First-principles data

| compound | space group | theory | calculated band gap [eV] |
|---|---|---|---|
| triclinic PtP2O7 | P-1 | DFT-HSE06 | 3.34 |
| K2Na2ThO4 | C2/m | DFT-r2SCAN | 2.43 |
| trigonal Rb2NaIrBr6 | P-3m1 | DFT-HSE06 | 3.05 |
| hexagonal IrCuGa | P-6m2 | DFT-r2SCAN | 0.00 |
| monoclinic Sr8Ge3N4 | Cc | DFT-HSE06 | 0.82 |
| monoclinic Tl3Mn2ZrTe6 | C2/m | DFT-HSE06 | 0.00 |
| Bi3CmS6 | P21/m | r2SCAN+rVV10 | 1.49 |
| ReTe2Cl12 | P-1 | DFT-HSE06 | 2.54 |